When SnS2 (R-3m) is calculated with r2SCAN+D3(BJ), the cell volume per atom is 23 A^3/atom.
When monoclinic ordered SnSe0.25S0.75 (Pm) (ε_biax = -1.2% in the (010) plane) is calculated with r2SCAN, the cell volume per atom is 25 A^3/atom.
We ran SevenNet-l3i5 (machine-learned potential) on ZrCo3 (Pm-3m) and found that its cell volume per atom is 13 A^3/atom.
When monoclinic CuNCO (P21/m) (ε_biax = +0.75% in the (001) plane) is calculated with r2SCAN+D3(BJ), the cell volume per atom is 13 A^3/atom.
We ran r2SCAN on hexagonal Zr3InN2 (P63/mmc) (under 4 GPa pressure) and found that its cell volume per atom is 15 A^3/atom.
We ran PET-OMAD-S (machine-learned potential) on tetragonal Sr2Ca2Bi2Se (I4/mmm) (under 4 GPa pressure) and found that its cell volume per atom is 32 A^3/atom.
We ran PBEsol on RbBeP (P63/mmc) and found that its cell volume per atom is 22 A^3/atom.
When cubic WCu7 (Fm-3m) is calculated with PET-OMat-S (machine-learned potential), the cell volume per atom is 13 A^3/atom.
We ran GFN1-xTB (tight binding) on Pb6CdSTe6 (R3m) (-1% biaxial strain in the (0001) plane) and found that its cell volume per atom is 29 A^3/atom.
We ran PET-MAD-S 1.6 (machine-learned potential) on orthorhombic TaNb2VN4 (Pmm2) (under 3 GPa pressure) and found that its cell volume per atom is 10 A^3/atom.
We ran GFN1-xTB (tight binding) on rhombohedral Al6BAs7 (R3m) and found that its cell volume per atom is 20 A^3/atom.
We ran HSE06 on tetragonal MoCo4Al5 (P4/mmm) (ε_biax = +2.4% in the (001) plane) and found that its cell volume per atom is 12 A^3/atom.